Computed values

Pb2TlIr2 in P-3m1 / PET-OMat-S (machine-learned potential) / volume: 22.6 Å³ per atom